DFT results

Calculations on vasilite (Pd₁₆S₇) with r2SCAN meta-GGA yield a Pd–S nearest-neighbor distance of 2.27 Å.
Calculations on orthorhombic Cu₄BaS₃ [Cmcm] with r2SCAN meta-GGA yield a Cu–S nearest-neighbor distance of 2.26 Å and a Ba–S nearest-neighbor distance of 3.19 Å.
With r2SCAN meta-GGA, we obtain for monoclinic AuAg₂F₈ [C2/m] an Au–F nearest-neighbor distance of 1.95 Å and an Ag–F nearest-neighbor distance of 2.14 Å.
Calculations on tetragonal AgPN₂ [I4̄2d] with r2SCAN meta-GGA yield a P–N nearest-neighbor distance of 1.64 Å and an Ag–N nearest-neighbor distance of 2.40 Å.
Calculations on monoclinic HgAg₂SiTeSe₃ [Cm] with r²SCAN+rVV10 yield a Si–Se nearest-neighbor distance of 2.27 Å, a Si–Te nearest-neighbor distance of 2.54 Å, an Ag–Se nearest-neighbor distance of 2.59 Å and a Hg–Se nearest-neighbor distance of 2.73 Å.
With r2SCAN meta-GGA, we obtain for α-Y₂Si₂O₇ a Si–O nearest-neighbor distance of 1.59 Å and an Y–O nearest-neighbor distance of 2.19 Å.
With r2SCAN meta-GGA, we obtain for K2ZnSi2O6 [C2221] a Si–O nearest-neighbor distance of 1.61 Å, a Zn–O nearest-neighbor distance of 1.92 Å and a K–O nearest-neighbor distance of 2.73 Å.
Calculations on LiMnF4·H2O [Pnma] with r²SCAN+U yield an O–H nearest-neighbor distance of 0.97 Å, a Mn–F nearest-neighbor distance of 1.84 Å, a H–F nearest-neighbor distance of 1.87 Å and a Li–F nearest-neighbor distance of 2.01 Å.
Calculations on CuTaS3 [Pnma] with r2SCAN meta-GGA yield a Cu–S nearest-neighbor distance of 2.27 Å and a Ta–S nearest-neighbor distance of 2.28 Å.
With r2SCAN meta-GGA, we obtain for orthorhombic Ta₂O₅ [Cmcm] a Ta–O nearest-neighbor distance of 1.83 Å.
Calculations on cubic Bi₃Ba₄ [I4̄3d] with r²SCAN+rVV10 yield a Ba–Bi nearest-neighbor distance of 3.56 Å.
Calculations on monoclinic Bi₄CaS₇ [Cm] with r²SCAN+rVV10 yield a Bi–S nearest-neighbor distance of 2.66 Å and a Ca–S nearest-neighbor distance of 2.77 Å.
Calculations on CaHAsO4·2H2O [Cc] with r²SCAN+rVV10 yield a H–O nearest-neighbor distance of 0.97 Å, an As–O nearest-neighbor distance of 1.66 Å and a Ca–O nearest-neighbor distance of 2.32 Å.
Calculations on monoclinic CuLiO₂ [C2/m] with r2SCAN meta-GGA yield a Cu–O nearest-neighbor distance of 1.83 Å and a Li–O nearest-neighbor distance of 2.12 Å.
With r2SCAN meta-GGA, we obtain for CrV3Se6 [P-1] a V–Se nearest-neighbor distance of 2.44 Å and a Cr–Se nearest-neighbor distance of 2.52 Å.
Calculations on triclinic ordered CuIn₀.₅Al₀.₅SeS [P1] with r2SCAN meta-GGA yield an Al–S nearest-neighbor distance of 2.28 Å, a Cu–S nearest-neighbor distance of 2.28 Å, an Al–Se nearest-neighbor distance of 2.40 Å and an In–S nearest-neighbor distance of 2.50 Å.
Calculations on Ti9O17 [P-1] with r²SCAN+U yield a Ti–O nearest-neighbor distance of 1.81 Å.
With r2SCAN meta-GGA, we obtain for monoclinic TaGaCaO₅ [C2/c] a Ga–O nearest-neighbor distance of 1.83 Å, a Ta–O nearest-neighbor distance of 1.96 Å and a Ca–O nearest-neighbor distance of 2.35 Å.
Calculations on monoclinic Co₃(PO₄)₂·8H₂O [C2/m] with r²SCAN+U+rVV10 yield a H–O nearest-neighbor distance of 0.98 Å, a P–O nearest-neighbor distance of 1.54 Å and a Co–O nearest-neighbor distance of 2.02 Å.
With r2SCAN meta-GGA, we obtain for hexagonal Li₃P a Li–P nearest-neighbor distance of 2.44 Å and a NN Li–Li separation of 2.50 Å.
Calculations on CdO [F-43m] with r2SCAN meta-GGA yield a Cd–O nearest-neighbor distance of 2.20 Å.
With r2SCAN meta-GGA, we obtain for tetragonal ZrSiSe [P4/nmm] a NN Si–Si separation of 2.55 Å and a Zr–Se nearest-neighbor distance of 2.76 Å.
With r²SCAN+U, we obtain for triclinic Fe₂GeO₅ [P1̄] a Ge–O nearest-neighbor distance of 1.75 Å and a Fe–O nearest-neighbor distance of 1.94 Å.
Calculations on rhombohedral B₁₃C₂ [R3̄m] with r2SCAN meta-GGA yield a B–C nearest-neighbor distance of 1.44 Å and a NN B–B separation of 1.76 Å.